Computed values

At the r2SCAN+rVV10 level, BaSrBe2O(BO3)2 [P312] shows a modulus of elasticity in shear of 36.6 GPa and an elastic modulus (E) of 99.7 GPa.

At the r2SCAN level, BeCr2Se4 [Fd-3m] shows a maximum magnetic moment on an individual atom of 2.85 Bohr magnetons, a μ_0M of 0.00 T and a ferromagnetic stabilization energy relative to the lowest competing magnetic order of -6 meV per magnetic atom.

At the r2SCAN+D3 level, SbAsO4 [P21/m] shows a ΔE_f of -1.39 eV per atom.

At the r2SCAN level, TmRe [Pm-3m] shows an average volume per atom of 19.6 Å³/atom.